DFT results

## tetragonal Fe3PtNi4 (space group I4/mmm), substitutional gallium on the platinum site (Ga_Pt), 1 in every 4 substituted
DFT-PBEsol results
DOS within ~0.4 eV of EF: 0.847 states/eV per atom
spin polarisation near the Fermi level: -51.76 %
total spin moment ms of the cell: 43.34 Bohr magnetons
largest local spin magnetic moment μ_spin: 2.784 Bohr magnetons

## tetragonal CoNi5S8 (space group I-4m2)
vdW-DF2 results
DOS within ~0.4 eV of EF: 0.593 states/eV per atom

## tetragonal Pd9CuIn2 (space group P4/mmm), neutral vacant indium site (Va_In), cell size N_atoms = 24
HISS results
DOS within ~0.4 eV of EF: 0.599 states/eV per atom

## monoclinic Ti5Co2 (space group C2/c), neutral cobalt self-interstitial (Co_i), cell size N_atoms = 28
BEEF-vdW results
remark: doubtful: the average over energy may be far from the value at the Fermi level itself, and can even change the other way
DOS within ~0.4 eV of EF: 1.082 states/eV per atom

## Ir4Rh5 (space group I4/mmm)
DFT-PBEsol results
DOS within ~0.4 eV of EF: 1.109 states/eV per atom

## VFe4Ga3 (space group I4/mmm)
DFT-r2SCAN results
remark: doubtful: it relaxed to a cell whose proportions differ from the given one's by over 8%
DOS within ~0.4 eV of EF: 0.700 states/eV per atom
spin polarisation near the Fermi level: -49.21 %
largest local spin magnetic moment μ_spin: 2.450 Bohr magnetons

## tetragonal CaCuAsF (space group P4/nmm)
DFT-r2SCAN results
DOS within ~0.4 eV of EF: 0.375 states/eV per atom

## orthorhombic Ca2Rh4InSb3 (space group C222)
vdW-DF-cx results
DOS within ~0.4 eV of EF: 0.594 states/eV per atom

## tetragonal Ba3LaIn4 (space group P4/mmm)
r2SCAN+SOC results
DOS within ~0.4 eV of EF: 0.688 states/eV per atom

## monoclinic Y6BiSe5 (space group C2/m), substitutional tellurium on the selenium site (Te_Se) (site 2 of 3), 1 in every 15 substituted
BEEF-vdW results
DOS within ~0.4 eV of EF: 0.476 states/eV per atom

## Sc3Rh2In3 (space group P-62m), Zn substituting for In, 1 in 9
rev-vdW-DF2 results
DOS within ~0.4 eV of EF: 0.633 states/eV per atom

## full-Heusler TiMn2Al
WC results
DOS within ~0.4 eV of EF: 0.723 states/eV per atom
spin polarisation near the Fermi level: -74.64 %
largest local spin magnetic moment μ_spin: 1.720 Bohr magnetons